First-principles data

compound	system	functional	remark	result
reaction [La(H₃SiO₄)(H₂O)₇]²⁺ + H₃SiO₄⁻ ⇌ [La(H₃SiO₄)₂(H₂O)₆]⁺ + H₂O in aqueous solution	ligand, in any protonation state: silicate	PBE0-D3(BJ)/SMD//B3LYP-D4 with no outer waters	the same calculation in ωB97M-V/SMD missed its lab check; the method's mean absolute error on like measurements is 10.0 log units	base-10 logarithm of the binding constant K at 25 °C 8.7
[Pd(C₂H₃N₃)(H₂O)₃]²⁺(aq) + C₂H₃N₃(aq) ⇌ [Pd(C₂H₃N₃)₂(H₂O)₂]²⁺(aq) + H₂O	ligand, in any protonation state: 1,2,4-triazole	PBE0-D3(BJ)/SMD//B3LYP-D4 with no outer waters	the same calculation in ωB97M-V/SMD missed its lab check; the method's mean absolute error on like measurements is 10.0 log units	base-10 logarithm of the binding constant K at 25 °C 9.4
aqueous equilibrium [Ga(C₃H₂O₄)₂(H₂O)₂]⁻ + C₃H₂O₄²⁻ ⇌ [Ga(C₃H₂O₄)₃]³⁻ + 2 H₂O	ligand, in any protonation state: malonate	PBE0-D3(BJ)/SMD//B3LYP-D4 with 12 explicit outer waters	the same calculation in ωB97M-V/SMD missed its lab check; the method's mean absolute error on like measurements is 3.3 log units	base-10 logarithm of the binding constant K at 25 °C -1.3
the aqueous equilibrium [Ge(H2O)4]²⁺ + H2PO4⁻ ⇌ [Ge(H2PO4)(H2O)3]⁺ + H2O	ligand, in any protonation state: phosphate	ωB97M-V/SMD//B3LYP-D4 with no outer waters	this method missed its lab check; the method's mean absolute error on like measurements is 9.3 log units	base-10 logarithm of the binding constant K at 25 °C 12.3; ΔG°_rxn(25 °C) -70.2 kJ/mol
complexation of [Ce(H₂O)₈]³⁺ by C₂H₄O₇P₂⁴⁻ in aqueous solution, forming [Ce(C₂H₄O₇P₂)(H₂O)₄]⁻ and releasing 4 H₂O	ligand, in any protonation state: 1-hydroxyethane-1,1-diphosphonate	ωB97M-V/SMD//B3LYP-D4 with 12 explicit outer waters	this method missed its lab check; the method's mean absolute error on like measurements is 2.5 log units	base-10 logarithm of the binding constant K at 25 °C 16.6; ΔG°_rxn(25 °C) -94.6 kJ/mol
ligand substitution reaction [Rh(NH₃)(H₂O)₅]³⁺ + NH₃ → [Rh(NH₃)₂(H₂O)₄]³⁺ + H₂O in water	-	PBE0-D3(BJ)/SMD//B3LYP-D4 with no outer waters	the same calculation in ωB97M-V/SMD missed its lab check; the method's mean absolute error on like measurements is 10.0 log units	base-10 logarithm of the binding constant K at 25 °C 15.5
[Ti(H₂O)₆]^3+ + C₄H₄O₆^2- = [Ti(C₄H₄O₆)(H₂O)₄]^+ + 2 H₂O (aqueous)	ligand, in any protonation state: L-tartrate	r2SCAN-D4/SMD//B3LYP-D4 with 12 explicit outer waters	the same calculation in ωB97M-V/SMD missed its lab check; the method's mean absolute error on like measurements is 2.9 log units	base-10 logarithm of the binding constant K at 25 °C 9.9
[Sc(C₂O₄)(H₂O)₅]⁺(aq) + C₂O₄²⁻(aq) ⇌ [Sc(C₂O₄)₂(H₂O)₃]⁻(aq) + 2 H₂O	ligand, in any protonation state: oxalate	ωB97M-V/SMD//B3LYP-D4 with no outer waters	this method missed its lab check; the method's mean absolute error on like measurements is 9.3 log units	base-10 logarithm of the binding constant K at 25 °C 16.6; ΔG°_rxn(25 °C) -94.8 kJ/mol